Computed values

When Bi₅CuS₈ in C2/m, #12 is calculated with r2SCAN+rVV10, the net spin moment is 0.00 μ_B/atom. We ran r2SCAN+rVV10 on La₁₀MgTi₇O₃₀ in P3, #143 and found that its net spin moment is 0.00 μ_B/atom.